Simulation summary

A (110) slab of ZrAg2In intermetallic [#225] (t_film = 9.5 Å) was studied in r2SCAN+SOC, where its density of states within about 0.2 eV of the Fermi energy equals 0.629 states/eV per atom.

Within DFT-HSE06, YZrN2 (yttrium zirconium nitride) [#166] is found to have a density of states within about 0.2 eV of the Fermi energy of 0.203 states/eV per atom and a mean Fermi velocity ⟨v_F⟩ of 9.462 10⁵ m/s.

ScTe2 [Immm] was studied in DFT-PBEsol, where its density of states within about 0.2 eV of the Fermi energy equals 0.351 states/eV per atom, its shear modulus (VRH average) equals 33.44 GPa, its Hill-averaged Young's modulus equals 84.11 GPa, its ν (Hill average) equals 0.258, its isotropic aggregate V_P equals 3.999 km/s and its S-wave velocity of the polycrystalline material equals 2.284 km/s.

Within rev-vdW-DF2, NbRu5Al4 intermetallic [#123] is found to have a density of states within about 0.2 eV of the Fermi energy of 0.610 states/eV per atom.